Calculated properties

GGA-PBEsol predicts that a Hf(Nb) center in Y₂NbIr₃ (space group P6₃/mmc) (substitution level 1/6) has an energy of substitution of -0.56 eV.
GGA-PBEsol gives the (110) B2 ErZn surface (space group Pm3̄m) (5.0 Å thin film) an electronic DOS in a window of about ±0.2 eV centered on the Fermi energy of 3.767 states/eV per atom, an electron spin polarization in an energy window around EF of -76.11 % and a largest local magnetic moment (spin contribution) of 2.363 μ_B.
HSE gives the (11-20) surface of Ag3Cu (space group P-6m2) (7.0 Å film) a theoretical band gap of 0.00 eV.
HSE gives the (100) CsHO surface (space group Pnma) (6.6 Å thin film) a height difference between the highest and lowest nuclei in the film of 6.397 Å and a minimum distance between any two atoms of 0.959 Å.
r²SCAN+SOC predicts that the (100) BaPd₂Sb₂ surface (space group P4/nmm) (9.4 Å thin film) has a workfunction of 3.78 eV.
revTPSS predicts that a neutral Va(N) center in epsilon-dititanium nitride (space group P4₂/mnm) (periodic cell with 24 atoms) has an electronic DOS in a window of about ±0.4 eV centered on the Fermi energy of 0.610 states/eV per atom.
vdW-DF-cx predicts that a Pd(Ir) center (13-fold site) in Ti₅MnIr₆ (space group Immm) (substitution level 1/12) (remark: doubtful: it includes the strain energy of another functional's geometry) has an energy of substitution of 0.69 eV.
r²SCAN predicts that a neutral Va(Al) center in YAu₂Al₂ (space group I4/mmm) (25-atom supercell, elemental reference states) has an E_form of 1.75 eV.
r²SCAN gives Nb substituting for Hf (13-fold site) in Hf6CoZn2 (space group P-62m) (5.56% Nb) an electronic DOS in a window of about ±0.4 eV centered on the Fermi energy of 1.047 states/eV per atom.
PET-MAD-S 1.6 (machine-learned potential) gives MgZn₂Al₂ (space group I4/mmm) a ΔEf of -0.04 eV/atom.
r²SCAN predicts that Ge substituting for As (site 6 of 6) in InGa3Al2As6 (space group P1) (1 in 12) has an energy of substitution of 1.88 eV.
HISS predicts that a Li(Cu) center in Sc₃Cu₄Ge₄ (space group Immm) (x_Li = 12.5%) has an electronic DOS in a window of about ±0.4 eV centered on the Fermi energy of 0.173 states/eV per atom.
HISS predicts that a Co(Nb) center in WC-type niobium nitride (substitution level 1/18) has an electronic DOS in a window of about ±0.4 eV centered on the Fermi energy of 0.045 states/eV per atom.
HISS predicts that the (112̄0) InBP₂ surface (space group R3m) (3.6 Å thin film) has a theoretical smallest direct gap of 1.908 eV.
PET-MAD-S 1.6 (machine-learned potential) predicts that ScAuSn (space group P6̄2m) has a ΔEf of -0.65 eV/atom.
r²SCAN gives a thin (112̄0)-oriented layer of MgYPt₄Al₂ (thickness ≈ 9 Å, indices referred to the ordered cell, Li substituted for the outermost Mg) a workfunction of 4.33 eV.